Task: estimate the DFT (PBE) result for the (001) surface plane of Mo$_{2}$TiSi$_{6}$ [C222] (film 13.0 angstroms in thickness).
Answer: mean nearest-neighbour (NN) spacing 2.515 Å, extent of the slab's atomic coordinates along the surface normal 10.97 Å and min. internuclear distance 2.446 Å